DFT results

Compound; Space group; Functional; Result
monoclinic CdPb₂O₂F₂; C2/m; r2SCAN+rVV10; "hole mass (at 10° from [10−1]) 2.1 m_e; hole mass (along b) 4.6 m_e; hole mass (at 20° from [101]) 8.7 m_e"
tetragonal LuBa₂O₃Br; P4/nmm; r2SCAN; formation energy -3.2 eV per atom
tetragonal In₄Ca₅Ge; P4/mmm; r2SCAN; "plasma frequency 5.37 eV; rms Fermi velocity 8.49 ×10⁵ m/s; resistivity times mean free path 15.0 ×10⁻¹⁶ Ω m²; lowest plasma frequency 4.80 eV; highest plasma frequency 5.64 eV; resistivity times mean free path along best axis 13.4 ×10⁻¹⁶ Ω m²"
tetragonal SnIr₅Y₂Si₂; P4/mbm; r2SCAN; "mean Bader charge (Y) 1.81 e; mean Bader charge (Ir) -1.30 e; mean Bader charge (Sn) 0.71 e; mean Bader charge (Si) 1.08 e"
YFeRh4Ga2; P4/mmm; r2SCAN; "mean Bader basin volume (Y) 12.5 Å³; mean Bader basin volume (Fe) 10.3 Å³; mean Bader basin volume (Rh) 17.7 Å³; mean Bader basin volume (Ga) 12.8 Å³"
KBe2PH2; Cmcm; r2SCAN; "quadrupole coupling size (Be) 0.324 MHz; highest NQR line (Be) 0.167 MHz; field gradient Vzz (P) -0.37 ×10²¹ V/m²; field gradient's asymmetry (P) 0.96; field gradient Vzz (H) -0.67 ×10²¹ V/m²; field gradient's asymmetry (H) 0.43"
monoclinic Ir₄Zr₇Y₃; C2/m; r2SCAN; "absorption of a small sphere in water (400 to 700 nm) 15 μm²/μm³; absorption of a small sphere in water (700 to 1350 nm) 5.6 μm²/μm³"
tetragonal Cd₃Rb₄F₁₀; I4/mmm; r2SCAN; volume 18 Å³ per atom
C28H26FeN4O18; P-1; HSE06; calculated band gap 0.0 eV
orthorhombic Zn₂Sc₃Si₃; Cmcm; r2SCAN; states at the Fermi level 0.49 per eV per atom
hexagonal SnZr₄C₂Se; P6̄m2; r2SCAN; formation energy -1.1 eV per atom
tetragonal Ga₇AuCa₂; P4̄m2; r2SCAN; "states at the Fermi level per eV per atom of its element (Ca 3d) 0.18; states at the Fermi level per eV per atom of its element (Au 5d) 0.091; states at the Fermi level per eV per atom of its element (Ga 4s) 0.033; states at the Fermi level per eV per atom of its element (Ga 4p) 0.18"